## monoclinic zirconia, zirconium-site silicon, charge -1, spin 1/2, about C1 symmetry, nucleus: Zr with 7 O at 2.04 to 2.28 Å, 3.46 Å from the atom with the most spin
PBEsol on HSE06 geometries results
quadrupole coupling eQVzz/h of ⁹¹Zr: -17.9 MHz
net spin on the atom (in its Voronoi cell): 0.015 electrons

## ordered Hf0.5Zr0.5O2 (space group Pc, no. 7), oxygen divacancy, polar orthorhombic phase, Hf and Zr in alternate (001) planes, charge +1, spin 1/2, on the O site with 1 Hf and 2 Zr at a mean 2.11 Å and the O site with 2 Hf and 2 Zr at a mean 2.19 Å, about C1 symmetry, nucleus: Zr with 6 O at 2.10 to 2.21 Å, with the most spin
r2SCAN on HSE06 geometries results
quadrupole coupling eQVzz/h of ⁹¹Zr: -58.1 MHz
net spin on the atom (in its Voronoi cell): 0.258 electrons